Simulation summary

r2SCAN gives NiPtCu₆ (P4/mmm, No. 123) an imaginary part of the dielectric constant due to interband transitions at 0.5 eV of 24, an imaginary part of the dielectric constant due to interband transitions at 0.75 eV of 35, an imaginary part of the dielectric constant due to interband transitions at 1 eV of 39, an imaginary part of the dielectric constant due to interband transitions at 1.25 eV of 31, an imaginary part of the dielectric constant due to interband transitions at 1.5 eV of 26 and an imaginary part of the dielectric constant due to interband transitions at 2 eV of 17.
r2SCAN predicts that Y₂Pt₂Sn (Cmmm, No. 65) has an imaginary part of the dielectric constant due to interband transitions at 3 eV of 13 and an imaginary part of the dielectric constant due to interband transitions at 5 eV of 9.5.
r2SCAN predicts that La₂CuGa₇ (P4mm, No. 99) has an imaginary part of the dielectric constant due to interband transitions at 0.5 eV of 77, an imaginary part of the dielectric constant due to interband transitions at 0.75 eV of 59, an imaginary part of the dielectric constant due to interband transitions at 1 eV of 46, an imaginary part of the dielectric constant due to interband transitions at 1.25 eV of 37, an imaginary part of the dielectric constant due to interband transitions at 1.5 eV of 32 and an imaginary part of the dielectric constant due to interband transitions at 2 eV of 28.
r2SCAN predicts that SrMg2Zn2Si2 (R-3m) has an imaginary part of the dielectric constant due to interband transitions at 3 eV of 27 and an imaginary part of the dielectric constant due to interband transitions at 5 eV of 6.2.
r2SCAN gives Li₂BaZn₂Si₂ (R-3m, No. 166) an imaginary part of the dielectric constant due to interband transitions at 0.5 eV of 6.2, an imaginary part of the dielectric constant due to interband transitions at 0.75 eV of 11, an imaginary part of the dielectric constant due to interband transitions at 1 eV of 9.6, an imaginary part of the dielectric constant due to interband transitions at 1.25 eV of 11, an imaginary part of the dielectric constant due to interband transitions at 1.5 eV of 11 and an imaginary part of the dielectric constant due to interband transitions at 2 eV of 8.1.
r2SCAN predicts that Pt₂GaSi (Pmmn, No. 59) has an imaginary part of the dielectric constant due to interband transitions at 3 eV of 9.0 and an imaginary part of the dielectric constant due to interband transitions at 5 eV of 8.6.
r2SCAN gives La3Pt8Au (R3m) an imaginary part of the dielectric constant due to interband transitions at 0.5 eV of 47, an imaginary part of the dielectric constant due to interband transitions at 0.75 eV of 36, an imaginary part of the dielectric constant due to interband transitions at 1 eV of 26, an imaginary part of the dielectric constant due to interband transitions at 1.25 eV of 29, an imaginary part of the dielectric constant due to interband transitions at 1.5 eV of 34 and an imaginary part of the dielectric constant due to interband transitions at 2 eV of 19.
r2SCAN predicts that Ca2Ag4In3 (P-3m1) has an imaginary part of the dielectric constant due to interband transitions at 0.5 eV of 81, an imaginary part of the dielectric constant due to interband transitions at 0.75 eV of 48, an imaginary part of the dielectric constant due to interband transitions at 1 eV of 46, an imaginary part of the dielectric constant due to interband transitions at 1.25 eV of 39, an imaginary part of the dielectric constant due to interband transitions at 1.5 eV of 31 and an imaginary part of the dielectric constant due to interband transitions at 2 eV of 15.
r2SCAN predicts that Ba₂CaAsO₆ (Fm-3m, No. 225) has an imaginary part of the dielectric constant due to interband transitions at 3 eV of 0.01 and an imaginary part of the dielectric constant due to interband transitions at 5 eV of 0.24.
r2SCAN+rVV10 predicts that Zr₂TaSe₆ (C2/m, No. 12) has an imaginary part of the dielectric constant due to interband transitions at 3 eV of 3.2 and an imaginary part of the dielectric constant due to interband transitions at 5 eV of 10.
r2SCAN predicts that VIrSi (P-6m2, No. 187) has an imaginary part of the dielectric constant due to interband transitions at 3 eV of 20 and an imaginary part of the dielectric constant due to interband transitions at 5 eV of 13.
r2SCAN+rVV10 gives Ba₂BiAs₂ (Cmmm, No. 65) an imaginary part of the dielectric constant due to interband transitions at 0.5 eV of 7.6, an imaginary part of the dielectric constant due to interband transitions at 0.75 eV of 7.2, an imaginary part of the dielectric constant due to interband transitions at 1 eV of 6.6, an imaginary part of the dielectric constant due to interband transitions at 1.25 eV of 6.4, an imaginary part of the dielectric constant due to interband transitions at 1.5 eV of 7.2 and an imaginary part of the dielectric constant due to interband transitions at 2 eV of 13.
r2SCAN predicts that ScRu₂Al (P4/mmm, No. 123) has an imaginary part of the dielectric constant due to interband transitions at 3 eV of 12 and an imaginary part of the dielectric constant due to interband transitions at 5 eV of 12.
r2SCAN gives Hf₂MnIr (P4/mmm, No. 123) an imaginary part of the dielectric constant due to interband transitions at 0.5 eV of 66, an imaginary part of the dielectric constant due to interband transitions at 0.75 eV of 40, an imaginary part of the dielectric constant due to interband transitions at 1 eV of 30, an imaginary part of the dielectric constant due to interband transitions at 1.25 eV of 27, an imaginary part of the dielectric constant due to interband transitions at 1.5 eV of 24 and an imaginary part of the dielectric constant due to interband transitions at 2 eV of 19.
r2SCAN gives BaSc₄Al₅ (P4/mmm, No. 123) an imaginary part of the dielectric constant due to interband transitions at 3 eV of 12 and an imaginary part of the dielectric constant due to interband transitions at 5 eV of 5.9.
r2SCAN gives GdMg₂Ag (Fm-3m, No. 225) an imaginary part of the dielectric constant due to interband transitions at 0.5 eV of 58, an imaginary part of the dielectric constant due to interband transitions at 0.75 eV of 42, an imaginary part of the dielectric constant due to interband transitions at 1 eV of 28, an imaginary part of the dielectric constant due to interband transitions at 1.25 eV of 18, an imaginary part of the dielectric constant due to interband transitions at 1.5 eV of 17 and an imaginary part of the dielectric constant due to interband transitions at 2 eV of 15.